Calculated properties

optB86b-vdW on r²SCAN geometries gives Co migration by the vacancy mechanism in ZrSi2 [Cmcm] (on Zr's site, paired with a vacancy of Zr, axes c < a < b) (remark: not checked against measurements) a solute-vacancy binding energy (positive if they attract) of 0.66 eV.